Calculated properties

r2SCAN+rVV10 gives hexagonal beryllium (10-11) on hexagonal hafnium diboride (10-11), lattice match 4 a work of separation of 3.24 J/m², a shortest distance across of 1.95 Å and a contact potential of 0.807 eV. r2SCAN+rVV10 with HSE06 band edges predicts that cubic gallium phosphide (110)/cubic germanium telluride (100) has a valence offset (film less substrate) of -1.16 eV and a conduction offset (film less substrate) of 0.773 eV. r2SCAN+rVV10 predicts that β′-NbRu (101) on cubic boron arsenide (100) has a shortest distance across of 2.09 Å. r2SCAN+rVV10 predicts that P-3m1 Sc2C(0001) on Fm-3m Pt(111), fit 2 has a work of separation of 5.26 J/m², a shortest distance across of 2.56 Å and a contact potential of -1.67 eV. r2SCAN+rVV10 with HSE06 band edges gives a CsCl-type PrHg (111) contact to rhombohedral cesium oxide (0001) (remark: this method failed a lab check: a barrier's change between two metals on one substrate; 4f levels left out) an electron barrier of 1.71 eV and a hole barrier of 0.559 eV. r2SCAN predicts that half-Heusler ScPtSb has a net moment of 0.00 μB/atom. r2SCAN+rVV10 with HSE06 band edges predicts that a tin (100)/β-gallia-structured gallium oxide (100) stack has an electron barrier of 0.489 eV. r2SCAN+rVV10 gives ML platinum disulfide/rhodium (111) (remark: the sheet didn't stay whole) a unrelaxed work of separation of 2.02 J/m², a spacing of 2.04 Å, a work function of the contact of 5.23 eV and a change of vacuum level on adding the sheet of 0.190 eV. r2SCAN+rVV10 predicts that fcc silver (111) on monoclinic Pd7Se2 (10-1) has a work of separation of 2.32 J/m², a shortest distance across of 2.58 Å and a contact potential of -0.582 eV. r2SCAN with HSE06 band edges predicts that hafnium oxide with a calcium monosilicide metal gate (remark: a learned potential made the glass; doubtful) has a hole barrier of 4.65 eV. r2SCAN predicts that silica with a Tc3Co metal gate (remark: a learned potential made the glass) has an effective work function of 4.32 eV, a work function of the parted electrode of 4.31 eV and a unrelaxed work of separation of 1.33 J/m². r2SCAN+rVV10 gives cubic rubidium fluoride (100) on cubic rubidium bromide (100) a work of separation of 0.215 J/m², a shortest distance across of 2.99 Å and an interface dipole of -0.383 eV.